Computed values

According to PET-MAD-S 1.6 (machine-learned potential), tetragonal Hf₂PdAs₄ (P4̄m2) has an E_form of -0.75 eV per atom.
At the r²SCAN level, Lu2CrAlO6 (P4/mmm) (remark: not the ground state) shows an E_form of -3.09 eV per atom.
At the rev-vdW-DF2 level, triclinic As₂SO₂ (P1) (P1 order with 44% unlike pairs) shows an E_form of -0.88 eV per atom.
According to r²SCAN, rhombohedral FrCrF₆ (R3̄m) (spins ferromagnetic) has an E_form of -2.61 eV per atom.
At the PBEsol level, La2ZrO2 (I4/mmm) shows an E_form of -1.80 eV per atom.
According to PBEsol, monoclinic Ge₃Sn₄ (C2/m) has an E_form of 0.12 eV per atom.
According to r2SCAN+D3(BJ), rhombohedral SrPdCl₆ (R3̄m) has an E_form of -1.40 eV per atom.
According to vdW-DF2, In3TiSn2O6 (C2/c) (remark: doubtful: it includes the strain energy of another functional's geometry) has an E_form of -1.39 eV per atom.
According to rev-vdW-DF2, monoclinic SnGeSSe (P2₁/m) has an E_form of -0.45 eV per atom.
According to r²SCAN, monoclinic V₄Cd₅O₁₂ (C2/c) has an E_form of -1.95 eV per atom.
According to LAK, hexagonal KCdGeO₃F (P6̄m2) has an E_form of -1.70 eV per atom.
At the HSE06 level, tetragonal lithium zinc germanate (Li₂ZnGeO₄) (I4̄2m) shows an E_form of -1.97 eV per atom.